At the DFT (PBEsol) level, Sc2Ag3 (I4/mmm) shows a near-Fermi-level density of states (DOS, window half-width ≈ 0.4 eV) of 0.696 states/eV per atom, a modulus of rigidity (Hill average) of 30.47 GPa, a VRH-averaged elastic modulus E of 82.84 GPa, a c11 of 113.6 GPa, a c12 of 101.2 GPa and a c13 of 79.62 GPa.
At the hybrid DFT (HSE06) level, Zr3Nb2Ge3 (P63/mcm) shows a near-Fermi-level density of states (DOS, window half-width ≈ 0.4 eV) of 0.449 states/eV per atom.
At the DFT (r2SCAN) level, a neutral Pd-on-Rh antisite in RhPdIn2 (P4/mmm) (32-atom cell) shows a near-Fermi-level density of states (DOS, window half-width ≈ 0.4 eV) of 0.425 states/eV per atom.
According to rMGGAC, CrIr3 (Pm-3m) has a near-Fermi-level density of states (DOS, window half-width ≈ 0.4 eV) of 0.703 states/eV per atom, a spin polarisation near the Fermi level of 34.22 % and a maximum atom-resolved spin moment of 2.615 μ_B.